RPBE predicts that F in the asymmetric 52.2° Σ75 (3 -4 0)/(2 -11 10) boundary of a bcc Mo bicrystal (lowest-energy structure located, 2.69 solutes per nm²) (remark: not checked against measurements; the solute changed the boundary's structure; a lower structure may exist) has an average E<sub>seg</sub> per solute atom with respect to the preferred site in bulk Mo, negative if bound of -3.21 eV.